r2SCAN predicts that hexagonal intermetallic Y3Mg3Rh2Ir (P-62m) has an electrons per atom (filled shells, Y 4d) of 2.1, a band centre from the Fermi level (filled shells, Y 4d) of -2.35 eV, an electrons per atom (filled shells, Rh 4d) of 8.7, a band centre from the Fermi level (filled shells, Rh 4d) of -2.33 eV, an electrons per atom (filled shells, Ir 5d) of 8.6 and a band centre from the Fermi level (filled shells, Ir 5d) of -2.47 eV.
r2SCAN+rVV10 shifted to the HSE06 gap predicts that tetragonal ClLaTe (P4/nmm) has a calculated onset above band gap of 0.58 eV, an onset of direct absorption at 10 per μm of 2.80 eV, a direct absorption at 589 nm of 1.6 per μm and an efficiency of an ideal solar cell 0.5 μm thick by direct absorption of 18.9 %.